Computed values

* zinc-blende InP [F-43m], interstitial Ni: DD-RSH-CAM (remark: a lower state may be missing; a further charge may be stable; this method missed its lab check) highest stable charge state 2 e, lowest stable charge state 0.00 e
* adsorbate-free Ru(0001), band of the Mo-Cl stretch of Cl bonded to Mo and Ru (one mode per cell) at the reacting site after the step MoOCl4 → MoOCl3* + Cl*, 1.0 nm² cell: rev-vdW-DF2 (remark: such values missed their lab check in r2SCAN+rVV10; the product may have lower forms) harmonic frequency 315 cm⁻¹
* Ga–Hf pair (neutral atoms, isolated), lowest electronic state found, positive if the Hf end is positive: scalar-relativistic r2SCAN dipole moment at a separation of 1.4 Å 2.80 D, dipole moment at a separation of 1.5 Å 2.70 D, dipole moment at a separation of 1.6 Å 2.57 D, dipole moment at a separation of 1.8 Å 2.38 D, dipole moment at a separation of 2 Å 0.95 D, dipole moment at a separation of 2.2 Å 1.15 D
* Sr and Sn co-doped wurtzite AlN (12.5% and 12.5% of cation sites, respectively), stress-free, one quasi-random Al36Sr6Sn6N48 cell: r2SCAN+rVV10 static dielectric constant in the c-plane, strain-clamped 9.62, static k value along c at fixed strain 10.69